{"formula": "Ca₆O₈Sn", "sg": "Fm3̄m", "case": "substitutional gallium impurity at the tin site, 1 of 4 replaced", "xc": "SCAN+rVV10", "calculated maximum bandgap in the neighbourhood of the Fermi energy [eV]": 3.574, "calculated electronic gap between occupied and empty levels [eV]": 0.000}